Computed values

β1-Cu3Al (Fm-3m), Mg substituting for Al, 1 in 8 by r2SCAN+SOC (remark: doubtful) → energy of substitution 0.58 eV